crystal; space group; system; method; remark; result; experimental value
Y2AgZn3Ga4; P-4m2; Cd substituting for Zn (4-fold site), 1 in 12; r2SCAN; -; "a-axis length 4.136 Å; lattice parameter c 10.82 Å; mean dopant-site bond length (CN = 4) 2.672 Å; change in average atomic volume 0.937 %"; -
Ca1 O4 Pu1; R-3m; neutral O monovacancy (10-fold site), 24 atoms/cell; OFR2; doubtful; "D(E) averaged from about 0.4 eV below to about 0.4 eV above EF 0.458 states/eV per atom; spin polarization around the Fermi energy 99.99 %"; -
LaRhAgGa2; Cmme; -; OFR2; -; D(E) averaged from about 0.4 eV below to about 0.4 eV above EF 0.540 states/eV per atom; -
(110)-oriented Cr1 W8 surface; I4/mmm; 13.2 Å thick; r²SCAN+rVV10; -; surface energy per unit area 3.85 J/m²; -
B6As5Sb; Pm; -; LDA; -; "theoretical largest energy gap near the Fermi level 0.873 eV; theoretical occupied-unoccupied gap 0.873 eV"; -
Ge4 Ir3 Pt1; Pm; Sb at the Ge position (next to 4 Ir and 2 Pt), 1 of 16 replaced; r2SCAN; -; D(E) averaged from about 0.4 eV below to about 0.4 eV above EF 0.291 states/eV per atom; -
CsSrBr3; R3c; (11-20) surface, 8.4 Å film; SCAN+rVV10; -; theoretical bandgap energy 4.82 eV; -
(11-20)-oriented Cd3 S1 Te2 surface; P3m1; 8.9 Å thick; r²SCAN+D3(BJ)-ATM; -; E_vac − E_CBM 3.89 eV; -
Al2 In1 N4 Y1; I-4; neutral Al monovacancy (site 1 of 2), 40 atoms/cell; HSEsol; -; "theoretical largest energy gap near the Fermi level 0.780 eV; theoretical occupied-unoccupied gap 0.761 eV; M_tot per cell 3 Bohr magnetons; maximum site-projected spin moment 0.541 Bohr magnetons"; -
Y3AgIn5; P31m; neutral In-on-Y antisite, 27-atom cell; HSE06; -; D(E) averaged from about 0.4 eV below to about 0.4 eV above EF 0.381 states/eV per atom; -
Cs2 Hg3 S8 Sn2; P-1; Al at the Hg position (3-fold site), 1 of 6 replaced; HSE06; -; "theoretical largest energy gap near the Fermi level 2.297 eV; theoretical occupied-unoccupied gap 0.000 eV"; -
Hf1 Mg1 N4 Sc2; P2/m; neutral Hf monovacancy, 32-atom supercell, referenced to the pure elements; SevenNet-l3i5 (machine-learned potential); -; energy of formation 9.81 eV; -
Rh2O3(II)-type Fe2O3; Pbcn; (100) surface, 13.8 Å film; r2SCAN; -; surface energy per unit area 0.95 J/m²; Fe2O3 (R-3c): mean surface energy 1.357 J/m²
Y7LuAsP3Te4; Cm; close pair; r2SCAN; -; "a-axis length 14.30 Å; cell length b 8.260 Å; lattice parameter c 14.86 Å; minimum distance between the two lutetium atoms 3.723 Å"; -
Cu1 O3 Y1; Pbcm; -; HSE06; -; "a-axis length 3.753 Å; cell length b 12.20 Å; lattice parameter c 5.256 Å"; -
Ba1 Ga5 Zn2; Immm; -; PET-MAD-S 1.6 (machine-learned potential); -; Debye temperature ΘD from the average sound velocity 232.5 K; -
Fe1 Ni3 Pd2 Pt2; P2/m; -; r2SCAN; -; "a-axis length 4.690 Å; cell length b 2.705 Å; lattice parameter c 8.575 Å; mass density 12.95 g/cc; avg. NN distance rNN 2.613 Å; β (conventional cell) 100.2 degrees"; -
In8 S2 Se1 Te5; -; 2D sheet; PBEsol; -; ΔE_mix vs. isostructural 2D In4Se3S and 2D In4Te3S 0.094 meV/atom; -
(001)-oriented Nb1 Ta5 W6 surface; Immm; 20.4 Å thick; HSE06; -; workfunction 4.96 eV; -
Ba1 Co4 P4 Y1; P4/mmm; neutral interstitial N atom, 40 atoms/cell; HSE06; doubtful: the cells may be in different spin or electronic states, so their differences needn't come from the stated change; D(E) averaged from about 0.4 eV below to about 0.4 eV above EF 0.325 states/eV per atom; -
Pt8 S7 Se1; P1; -; PET-OMat-S (machine-learned potential); -; formation energy -0.38 eV per atom; -
SnSi2Ge3; Cc; -; WC; -; "theoretical largest energy gap near the Fermi level 0.298 eV; theoretical occupied-unoccupied gap 0.298 eV"; -
Ag3 Al4 Ba2 Ga1; P-4m2; Cu at the Ag position (5-fold site), 16.7% Cu substitution; OFR2; doubtful: this method may have relaxed the cell to another structure than the given one; D(E) averaged from about 0.4 eV below to about 0.4 eV above EF 0.563 states/eV per atom; -
As3 Mg4 Rb1; P4/mmm; -; r2SCAN; -; volume 26.1 A^3/atom; -